Computed values

Q: What does r2SCAN give for CuGeP2 in #122?
A: The Cu 3d electron count per atom (filled states) is 9.6, the Cu 3d-band center vs. EF (occupied states) is -3.26 eV, the Ge 4s electron count per atom (filled states) is 1.3, the Ge 4s-band center vs. EF (occupied states) is -9.65 eV, the Ge 4p electron count per atom (filled states) is 2.4 and the P 3p electron count per atom (filled states) is 3.7.

Task: estimate the r2SCAN result for CeRhAs in Pnma.
Answer: As 4s electron count per atom (filled states) 1.5, DOS-weighted average of E − E_VBM over occupied As 4s states -11.31 eV, As 4p electron count per atom (filled states) 3.6 and DOS-weighted average of E − E_VBM over occupied As 4p states -3.37 eV

Q: What does r2SCAN give for CaMgAu4 in #12?
A: The Au 5d electron count per atom (filled states) is 9.8 and the Au 5d-band center vs. EF (occupied states) is -4.44 eV.

Task: estimate the r2SCAN+U result for NpPuO5 in #15.
Answer: Pu 5f electron count per atom (filled states) 4.8, DOS-weighted average of E − E_VBM over occupied Pu 5f states -1.90 eV, O 2p electron count per atom (filled states) 4.5 and DOS-weighted average of E − E_VBM over occupied O 2p states -3.31 eV

Q: What does r2SCAN+U give for KFe3(SeO4)2(OH)6 in R-3m?
A: The Se 4p electron count per atom (filled states) is 1.4, the DOS-weighted average of E − E_VBM over occupied Se 4p states is -6.36 eV, the O 2p electron count per atom (filled states) is 5.0 and the DOS-weighted average of E − E_VBM over occupied O 2p states is -3.36 eV.

Q: What does r2SCAN give for Sc4Rh3Al16 in #123?
A: The Sc 3d electron count per atom (filled states) is 2.1, the Sc 3d-band center vs. EF (occupied states) is -2.01 eV, the Rh 4d electron count per atom (filled states) is 8.6, the Rh 4d-band center vs. EF (occupied states) is -3.45 eV, the Al 3p electron count per atom (filled states) is 2.2 and the Al 3p-band center vs. EF (occupied states) is -3.48 eV.

Task: estimate the r2SCAN result for Sc5HfGa3 in #193.
Answer: Sc 3d electron count per atom (filled states) 1.8, Sc 3d-band center vs. EF (occupied states) -1.43 eV, Hf 5d electron count per atom (filled states) 3.0, Hf 5d-band center vs. EF (occupied states) -1.61 eV, Ga 4s electron count per atom (filled states) 1.2 and Ga 4s-band center vs. EF (occupied states) -6.55 eV

Task: estimate the r2SCAN result for Rh17S15 in #221.
Answer: Rh 4d electron count per atom (filled states) 8.1, Rh 4d-band center vs. EF (occupied states) -2.79 eV, S 3p electron count per atom (filled states) 4.3 and S 3p-band center vs. EF (occupied states) -5.22 eV